DFT results

crystal	space group	system	method	remark	result
AlC3Ti5V	R3m	under uniaxial strain of +0.5% in the [0001] direction	r²SCAN	-	net moment 0.10 μB/atom
GePtZn2	P63/mmc	+1.5% biaxial strain parallel to (0001)	r²SCAN	-	strain normal to the (0001) plane -0.613 %
Bi4Sc5Se	Immm	-	r²SCAN	-	energy of formation -1.03 eV/atom
Pt6Cu2Zn	Fmmm	on the lattice of Au6Cu2Zn	HSE	doubtful: it relaxed to a cell whose proportions differ from the given one's by over 8%	density of states within about 0.2 eV of the Fermi level 0.506 states/eV per atom